Calculated properties

Ti3Ru [Immm, orthorhombic], biaxially strained by +1% in the (001) plane by r²SCAN -> volume per atom 15.9 Å^3/atom